DFT results

Compound	System	Theory	Remark	Harmonic wavenumber [cm-1]
α-cristobalite SiO2(101) with 4.9 single silanols per nm²	loss peak (mostly the O-H stretch of hydrogen-bonded OH bonded to Si; the lower in wavenumber of 2 such) in the infrared difference spectrum (after less before, reacting groups only, field normal to the surface, 20 cm-1 line width) of the step Ge-O-H* + HfCl4 → Ge-O-HfCl3* + HCl (earlier: GeCl4 binds at O-H and loses Cl as HCl, then H2O replaces the grafted group's Cl with OH, releasing HCl (three times)), 1.6 nm² cell	r²SCAN+rVV10	such values missed their lab check in r2SCAN+rVV10; the product may have lower forms	3441